Calculated properties

bare Ru(0001) versus amorphous Si3N4 with 4.3 F and 4.3 NH per nm², initial uptake of tricarbonyl(trimethylenemethane)ruthenium with no inhibitor, precursor at 10 Pa | transition-state theory on rev-vdW-DF2//r2SCAN+rVV10 (no better than guessing on published processes) (remark: this method missed its lab check on sticking probabilities; first steps on ideal surfaces, not a film's selectivity; one patch of a glass that a learned potential made; the slab has a lower form; this approach missed its lab check on selectivity; uptake on Ru(0001) may be too high; uptake on fluorinated Si3N4 may be too low) | log10 of the uptake rate on Ru(0001) over that on fluorinated Si3N4 (150 °C) 15.9